Calculated properties

P on Si's site near the interface of HfO2/SiO2 on Si0.75Ge0.25(001) strained to Si, 3.1 Å into the Si0.75Ge0.25 from interface 1, the upper (001) face of Si0.75Ge0.25 against SiO2 / TASK (remark: one site in one model; shallow levels aren't counted) / equilibrium defect charge state across the full band gap of Si0.75Ge0.25: 1 e